Computed values

| formula | case | theory | remark | d_min(He–host) [Å] | coordination number of He |
|---|---|---|---|---|---|
| single He atom inserted into amorphous Ru50Ta50 | mean over configurations, highest saddle point along the easiest infinite (percolating) pathway | r²SCAN | a learned potential made the glass | 1.93 | 3.7 |